DFT results

1. rutile titanium dioxide (#136), Pd-for-Ti substitution, charge +1, spin 1/2, about C1 symmetry, nucleus: Ti with 6 O at 1.80 to 2.16 Å, 2.16 Å from the atom with the most spin: DFT-HSE06 (remark: hardly checked against measurements for such a metal; a lower, rearranged state exists) principal ⁴⁷Ti hyperfine value (smallest in size) 2.34 MHz, principal ⁴⁷Ti hyperfine value (middle in size) 2.72 MHz, principal ⁴⁷Ti hyperfine value (largest in size) 2.96 MHz, core-polarization part of the isotropic ⁴⁷Ti hyperfine coupling -0.69 MHz
2. antiferrodistortive strontium titanate, Cr-for-Ti substitution, charge -1, spin 3/2, about C1 symmetry, nucleus: Ti with 6 O at 1.91 to 2.02 Å, 3.88 Å from the atom with the most spin, mean of 3 alike: DFT-HSE06 (remark: hardly checked against measurements for such a metal; some of the distortion may be the host's own; its structure isn't quite that of the measured centre) principal ⁴⁷Ti hyperfine value (smallest in size) 0.82 MHz, principal ⁴⁷Ti hyperfine value (middle in size) 0.87 MHz, principal ⁴⁷Ti hyperfine value (largest in size) 0.89 MHz, core-polarization part of the isotropic ⁴⁷Ti hyperfine coupling 0.17 MHz
3. β-silicon nitride, pair made of antisite Si on the N sublattice and a Ti-for-Si substitution, charge +3, spin 1, on the N site with 3 Si at a mean 1.74 Å, about Cs symmetry, nucleus: Ti with 6 N at 2.47 to 2.61 Å and 3 Si at 2.71 to 2.80 Å, part of the defect and with the most spin: DFT-HSE06 (remark: transition-metal guests' couplings missed their lab check; much of the isotropic part may be the PAW potential's error; the orbital term is left out, and may be large) principal ⁴⁷Ti hyperfine value (smallest in size) 17.6 MHz, principal ⁴⁷Ti hyperfine value (middle in size) 26.5 MHz, principal ⁴⁷Ti hyperfine value (largest in size) 34.5 MHz, core-polarization part of the isotropic ⁴⁷Ti hyperfine coupling 48.6 MHz
4. HZO (HfZrO4) (#7), pair made of a Ti-for-Hf substitution and an Y-for-Zr substitution, polar orthorhombic phase, Hf and Zr in alternate (001) planes, charge 0, spin 1/2, about C1 symmetry, nucleus: Ti with 7 O at 1.93 to 2.29 Å, part of the defect, 2.03 Å from the atom with the most spin: DFT-HSE06 (remark: transition-metal guests' couplings missed their lab check; a lower, rearranged state exists; much of the isotropic part may be the PAW potential's error; the orbital term is left out, and may be large) principal ⁴⁷Ti hyperfine value (smallest in size) 3.33 MHz, principal ⁴⁷Ti hyperfine value (middle in size) 4.13 MHz, principal ⁴⁷Ti hyperfine value (largest in size) 4.45 MHz, core-polarization part of the isotropic ⁴⁷Ti hyperfine coupling -2.52 MHz